r2SCAN on HSE06 geometries run on polar orthorhombic hafnia in Pca2_1, La_Hf defect, charge +2, spin 3/2, about C1 symmetry, nucleus: O with 2 Hf at 2.09 to 2.10 Å, 1 O at 2.26 Å and 1 La at 2.44 Å, 4.39 Å from the atom with the most spin (remark: a lower, rearranged state exists; the ground state is unsure; the defect's images may have set the spin's place; the electron may be partly the host's own) finished: quadrupole coupling eQVzz/h of ¹⁷O = -6.72 MHz, net spin on the atom (in its Voronoi cell) = 0.426 electrons